DFT results

formula  symmetry  system  functional  remark  result
Ge1 In1 P1  No. 156  +0.75% biaxial strain in the (0001) plane  PET-OMat-S (machine-learned potential)  -  E_strain 1.126 meV atom⁻¹; ⟨σ∥⟩ (tension positive) 0.925 GPa
Hf3Zr3CoBi2  P-62m  +1% biaxial strain in the (0001) plane  PET-MAD-S 1.6 (machine-learned potential)  -  E_strain 2.599 meV atom⁻¹; ⟨σ∥⟩ (tension positive) 1.893 GPa
Au3 Cu1  No. 221  +2% biaxial strain in the (111) plane  PET-MAD-S 1.6 (machine-learned potential)  -  E_strain 5.333 meV atom⁻¹; ⟨σ∥⟩ (tension positive) 2.579 GPa
Al3 As8 Ga3 In2  No. 156  -2.4% biaxial strain in the (10-10) plane, other dimensions held  DFT-r2SCAN  doubtful: two programs disagree under PBEsol  E_strain 15.94 meV atom⁻¹
Fe1 Se2 Tl1  No. 12  -3% uniaxial strain along [010]  MACE-MPA-0 (machine-learned potential)  not the ground state  E_strain 2.719 meV atom⁻¹; applied uniaxial stress (σ > 0 for tension) -1.196 GPa
SiO2  P6322  -3% uniaxial strain along [1-100], other dimensions held  MACE-MPA-0 (machine-learned potential)  -  E_strain 2.815 meV atom⁻¹; applied uniaxial stress (σ > 0 for tension) -2.114 GPa
scheelite calcium wolframate  -  +1.5% uniaxial strain along [001]  MACE-MPA-0 (machine-learned potential)  -  E_strain 0.823 meV atom⁻¹; applied uniaxial stress (σ > 0 for tension) 1.300 GPa
bismuth oxyselenide (Bi2O2Se)  No. 139  -0.75% uniaxial strain along [100]  PET-MAD-S 1.6 (machine-learned potential)  -  E_strain 0.403 meV atom⁻¹; applied uniaxial stress (σ > 0 for tension) -0.938 GPa
Hg1 Pb2 S5 Sn2  No. 8  +1.5% biaxial strain in the (001) plane, other dimensions held  DFT-r2SCAN  -  E_strain 2.731 meV atom⁻¹; ⟨σ∥⟩ (tension positive) 1.159 GPa
ZnTe  F-43m  +1.2% shear strain between [110] and [001]  MACE-MPA-0+D3(BJ) (machine-learned potential)  -  E_strain 0.375 meV atom⁻¹; shear stress σs 0.351 GPa
L10 TiIr  -  -1.6% uniaxial strain along [001]  HSE12s+SOC  doubtful  E_strain 3.897 meV atom⁻¹
B19 WIr  Pmma  +2.4% uniaxial strain along [001]  PET-OMAD-S (machine-learned potential)  -  E_strain 11.64 meV atom⁻¹; applied uniaxial stress (σ > 0 for tension) 10.48 GPa
Nb1 Si1 V2  No. 40  +0.5% biaxial strain in the (100) plane  PET-MAD-S 1.6 (machine-learned potential)  -  E_strain 0.590 meV atom⁻¹; ⟨σ∥⟩ (tension positive) 1.376 GPa
Sn4Se3Te  Cmmm  -2.4% biaxial strain in the (010) plane  mBEEF  -  E_strain 14.74 meV atom⁻¹; ⟨σ∥⟩ (tension positive) -3.470 GPa
chalcopyrite copper indium ditelluride  -  +1% biaxial strain in the (001) plane  DFT-r2SCAN  -  E_strain 1.037 meV atom⁻¹; ⟨σ∥⟩ (tension positive) 0.584 GPa
LiH4PCO3  No. 14  -2.4% uniaxial strain along [010]  r2SCAN+D3(BJ)  -  E_strain 0.606 meV atom⁻¹; applied uniaxial stress (σ > 0 for tension) -0.802 GPa